crystal & case & method & remark & result \\
\hline
clean Si(001)-(2×1) with rebonded SB steps & reaction GeH2(g) → GeH2* (addition to dangling bonds; the Ge atom bridges the two sites) at the two atoms of the upper terrace's last dimer (bare Si and bare Si), 4.73 nm² surface cell & r2SCAN+rVV10 & not checked against measurements; other bonds change too; the product isn't quite the equation's; the steps were kept buckled, though a level form with spins is lower in some methods & energy of the product relative to the separated reactants -2.86 eV \\
amorphous Al$_2$O$_3$ film surface with an areal OH density of 7.2/nm² & reaction O-H* + MoCl5 → O-MoCl4* + HCl at a full inhibitor layer of ethanethiol (bound by EtSH + OH* → C2H5S* + H2O; 4.5 per nm²), 1.11 nm² supercell & HSE06-D3(BJ)//r2SCAN+rVV10 & not checked against measurements; one patch of a glass that a learned potential made; the slab has a lower form & energy of the adsorbed products relative to the separated reactants -0.99 eV; ΔE$_{rxn}$ (separated reactants → separated products) -0.69 eV \\
bare RuAl(110) surface & etch step XeF2(g) → F (on 2 Al) + XeF (on 1 Ru) (XeF2 breaking its Xe-F bond), 1.00 nm² surface cell & r2SCAN+rVV10 & not checked against measurements; r2SCAN+rVV10's magnetism here may be an artefact & E(product) − E(separated reactants) -3.06 eV \\
SiH$_3$SiH$_2$(a) → SiH$_3$(a) + SiH$_2$(a) on the ruthenium (10$\bar{1}$5) surface & - & RPBE//rev-vdW-DF2 & not checked against measurements; an adsorbate has partly split & ΔE of reaction with adsorbates at infinite separation -0.58 eV \\
the reaction Al(CH3)2Cl2* + TiCl3* → Ti(CH3)Cl3* + Al(CH3)Cl2* on Al-terminated γ-TiAl(110) & - & rev-vdW-DF2 & this method puts whole depositions too far uphill & ΔE of reaction with adsorbates at infinite separation -0.64 eV \\
decomposition of chemisorbed or physisorbed COOH to surface-bound CO$_2$ and H on Al/Rh-terminated RhAl(110) & - & rev-vdW-DF2 & not checked against measurements & ΔE of reaction with adsorbates at infinite separation -0.06 eV \\
methylated a-SiO$_2$ representing SiOCH, with surface densities of 2.8 nm⁻² for Si-CH$_3$ and 1.4 nm⁻² for OH & reaction O-H* + SiHCl3 → O-SiCl3* + H2, 1.45 nm² supercell & r2SCAN+rVV10 & not checked against measurements; one patch of a glass that a learned potential made; the slab may have a lower form & energy of the adsorbed products relative to the separated reactants -1.38 eV; ΔE$_{rxn}$ (separated reactants → separated products) -1.31 eV; desorption energy of the gaseous by-product 0.07 eV \\
Ir(C$_2$H$_5$)(CO)$_3$(a) → Ir(CO)$_3$(a) + C$_2$H$_5$(a) on the iridium (111) surface & - & r2SCAN+rVV10//rev-vdW-DF2 & this method puts whole depositions too far uphill; a ligand is bound by another atom than usual & ΔE of reaction with adsorbates at infinite separation 0.11 eV \\
amorphous HfO$_2$ film surface with an areal OH density of 6.7/nm² & reaction O-H* + HfCp(NMe2)3 → O-Hf(C5H5)(NMe2)2* + HNMe2 (HfCp(NMe2)3 = (cyclopentadienyl)tris(dimethylamido)hafnium) at a full inhibitor layer of iodoethane (bound by EtI → C2H5* + I*; 1.7 per nm²), 1.19 nm² supercell & optB88-vdW//r2SCAN+rVV10 & not checked against measurements; one patch of a glass that a learned potential made & ΔE$_{rxn}$ (separated reactants → separated products) -1.13 eV \\
reaction Ti(N(CH3)2)(Cp)* → Ti(N(CH3)2)* + (Cp)* on Si-terminated C54-TiSi2(111) & - & RPBE//rev-vdW-DF2 & this method puts whole depositions too far uphill; the surface itself rearranges & ΔE of reaction with adsorbates at infinite separation 0.57 eV \\
reaction Ni(Me-amd)* → Ni(CH3NC(CH2)NCH3)* + H* on Si-terminated NiSi2(111) & Me-amd: N,N'-dimethylacetamidinate & optB88-vdW//rev-vdW-DF2 & this method puts whole depositions too far uphill & ΔE of reaction with adsorbates at infinite separation 0.92 eV \\
reaction Zr(cyclo[CCHCHCHCH])(N(CH3)2)3* → Zr(N(CH3)2)3* + cyclo[CCHCHCHCH]* on Si-terminated ZrSi2(021) (axes c < a < b) & - & RPBE//rev-vdW-DF2 & this method puts whole depositions too far uphill & ΔE of reaction with adsorbates at infinite separation -0.07 eV \\
cyclo[CH$_2$CH$_2$CH$_2$CH$_2$CH$_2$CH]* + * → cyclo[CH$_2$CH$_2$CH$_2$CH$_2$CHCH]* + H* over Mo(111) & - & r2SCAN+rVV10//rev-vdW-DF2 & not checked against measurements & ΔE of reaction with adsorbates at infinite separation -0.48 eV \\
decomposition of surface-bound CH$_3$O to surface-bound CH$_3$ and oxygen adatom on Rh(211) & - & r2SCAN+rVV10//rev-vdW-DF2 & not checked against measurements; the slab's lower magnetic state isn't used & ΔE of reaction with adsorbates at infinite separation -0.32 eV \\
elementary step SiBr$_2$I* + * → SiBrI* + Br* on tetragonal MoSi$_2$(112) with Si termination & - & r2SCAN+rVV10//rev-vdW-DF2 & not checked against measurements & ΔE of reaction with adsorbates at infinite separation -0.49 eV \\
hydrogenated amorphous silicon (a-Si:H) containing 10% hydrogen (H$_{12}$Si$_{108}$ supercell) & reaction Si-H + H2O → Si-OH + H2 of one molecule with one Si-H bond, at one 1.5 Å bond picked for a low product, with the attacked Si bonded to 1 H and 3 Si, and the leaving H to 1 Si & r2SCAN+rVV10 & this method missed its lab check on reaction energies; a learned potential made the glass; some cells of the glass have a lower form & ΔE$_{rxn}$ (vs. free molecule + empty glass, by-product removed to the gas phase, negative = favourable) -0.71 eV \\
bare TiN(100) surface & reaction [C6H13S]* + MoCl5 → Cl* + [C6H13S]MoCl4 at a full inhibitor layer of hexanethiol (bound by HexSH → C6H13S* + ½ H2; 5.6 per nm²), 1.78 nm² supercell & r2SCAN+rVV10 & not checked against measurements & ΔE$_{rxn}$ (separated reactants → separated products) 0.58 eV \\
reaction SiIOH* → SiOH* + I* on Ru/Si-terminated CsCl-type RuSi(110) & - & r2SCAN+rVV10//rev-vdW-DF2 & not checked against measurements & ΔE of reaction with adsorbates at infinite separation -0.47 eV \\
β-Si$_3$N$_4$(0001) slab carrying 6.0 OH and 6.0 NH surface groups per nm² & reaction O-H* + MoCl5 → O-MoCl4* + HCl, 1.50 nm² supercell & HSE06-D3(BJ)//r2SCAN+rVV10 & not checked against measurements; the slab has a lower form & ΔE$_{rxn}$ (separated reactants → separated products) -0.63 eV \\
a-Hf$_2$Si$_2$O$_5$N$_2$ & reaction Hf-O + HF → Hf-F + H-O of one molecule with one Hf-O bond, single site selected for low E$_{TS}$, d(Hf–O) = 2.04 Å, attacked Hf bonded to 2 N + 3 O, leaving O to 3 Hf, ∠Hf–O–Hf = 100° and 143° from this bond & PBE0-D3(BJ) on r2SCAN+rVV10 geometries & the same calculation in r2SCAN+rVV10 missed its lab check on reaction energies; a learned potential made the glass; the search is unsure in glasses with a metal; the attacked bond doesn't fully break & energy of reaction from the separated gas molecule and glass, negative when energetically favored -0.92 eV \\
OSG network (SiCOH) of composition Si$_{32}$C$_{16}$O$_{48}$H$_{32}$ whose bridging units are 25% CH$_2$ & reaction Si-O + H2O → Si-OH + H-O of one molecule with one Si-O bond, single typical site: bond length 1.63 Å, Si under attack with 2 O and 2 C neighbors, departing O with 2 Si neighbors and a bond angle of 145° & r2SCAN+rVV10 & this method missed its lab check on reaction energies; the glass is a bond-switching model & energy of reaction from the separated gas molecule and glass, negative when energetically favored 0.81 eV \\
Si(001)-(2×1) with spectator H adatoms and a single Ge atom buried directly below the reaction site & reaction Cl* + H* → HCl(g) (recombinative desorption) at neighbouring atoms of two dimers in one row (Si-Cl and Si-H), 2.36 nm² surface cell & HSE06-D3(BJ)//r2SCAN+rVV10 & not checked against measurements & net reaction energy to the desorbed, separated products 3.17 eV; reaction energy with products still adsorbed 3.08 eV; desorption energy of the gaseous product 0.08 eV \\
the reaction Ni(Me-amd)* + O* → Ni* + CH3NC(CH3)(O)NCH3* on Ni(111) & Me-amd: N,N'-dimethylacetamidinate & r2SCAN+rVV10//rev-vdW-DF2 & this method puts whole depositions too far uphill & ΔE of reaction with adsorbates at infinite separation 1.54 eV \\
the reaction SiCl2I2* → SiCl2I* + I* on Si-terminated IrSi(011) (axes b < a < c) & - & rev-vdW-DF2 & not checked against measurements & ΔE of reaction with adsorbates at infinite separation -1.77 eV \\